First-principles data

1. lanthanum copper antimonide (LaCu₂Sb₂) (No. 67), substitutional Bi impurity at the Sb site (4-fold site), substitution level 1/12: r²SCAN+SOC (remark: doubtful: it includes the strain energy of another functional's geometry) ΔE_sub 0.54 eV
2. L12 AuCu₃ (No. 221), substitutional In impurity at the Au site, substitution level 1/8: r²SCAN+SOC (remark: doubtful) ΔE_sub 0.43 eV
3. PdGeS₂Se (No. 12), substitutional Te impurity at the S site (2-fold site), substitution level 1/12: DFT (PBEsol) (remark: doubtful: it includes the strain energy of another functional's geometry) ΔE_sub 0.67 eV
4. WMo₃S₂Se₆ (No. 6), substitutional Ta impurity at the Mo site (site 2 of 3), substitution level 1/6: hybrid DFT (HSE06) (remark: doubtful: it includes the strain energy of another functional's geometry) ΔE_sub -0.20 eV